DFT results

Task: estimate the DFT-r2SCAN result for Na₂YScSeS₃ (space group Pm, no. 6).
Answer: low-frequency dielectric constant 14.2